DFT results

We ran r²SCAN on Na2PdCl4(100) surface (space group P4/ncc) (terminated by Cl over Na) and found that its mean tensile surface stress (τ11 + τ22)/2 is -0.2 N/m.
When LaPdAs(10-10) surface (space group P63/mmc) (terminated by PdAs over 2 La) is calculated with r²SCAN, the mean tensile surface stress (τ11 + τ22)/2 is 0.1 N/m.
We ran r²SCAN on Y3Mg2Ir2PtZn(010) surface (space group Amm2) (terminated by Y over Ir) and found that its mean tensile surface stress (τ11 + τ22)/2 is 0.4 N/m.
We ran r²SCAN on the (101) surface of ScCoGe (space group Pnma) (ending in ScGe over Sc) and found that its mean tensile surface stress (τ11 + τ22)/2 is 0.7 N/m.
We ran r2SCAN+rVV10 on Ag2HgSiSe4(001) surface (space group I-42m) (terminated by a half-occupied layer of Ag over 2 Se) and found that its mean tensile surface stress (τ11 + τ22)/2 is 0.2 N/m.
We ran r²SCAN on HfV2Ga4(101) surface (space group I4/mmm) (terminated by 2 Ga over V) and found that its mean tensile surface stress (τ11 + τ22)/2 is 2.2 N/m.
When Sc4Zn2InGa(10-11) surface (space group R-3m) (terminated by a half-occupied layer of In over Sc) is calculated with r²SCAN, the mean tensile surface stress (τ11 + τ22)/2 is 1.2 N/m.
When CuMnCrO4(011) surface (space group Imma) (terminated by a half-occupied layer of Mn over Cu) is calculated with r²SCAN, the mean tensile surface stress (τ11 + τ22)/2 is -1.0 N/m.